Calculated properties

- cerium plutonium nitride Ce2PuN4 (Pbam, #55): r2SCAN shifted to the HSE06 gap calculated energy difference ΔE (absorption onset minus band gap) 0.00 eV, optical absorption edge at 10 μm⁻¹ (direct transitions only) 1.09 eV, direct optical absorption coefficient α at λ = 589 nm 32 per μm, ideal solar cell efficiency η (thickness L = 0.5 μm, direct absorption) 31.9 %
- F4 H2 Hg1 (Fddd, #70): r2SCAN+SOC valence-band spin splitting 0.00 meV, coefficient α of the SOC-induced valence-band spin splitting 0.00 eV Å, conduction-electron spin splitting 0.00 meV, spin-splitting coefficient α for conduction electrons 0.00 eV Å
- K2LiMnCl6 (P-3m1): r2SCAN average manganese spin moment with its induced spin polarisation included 3.99 μB
- Np2 O12 Rb5 (C2/m, #12): r2SCAN DOS at E_F 0.35 per eV per atom